At the B3LYP-D3(BJ) saddle energies with OrbMol vibrations in Eyring rates level, HF in the presence of trifluoroacetic acid (TFA) at 230 °C and 1000 Pa (remark: the pressure is the additive's, beside 1,000 Pa of HF) shows a fraction of the nitride etch rate due to the additive of 0.89, a log10 of the nitride etch rate in nm/min of -2.07 and a base-10 logarithm of the selectivity for nitride of 4.06.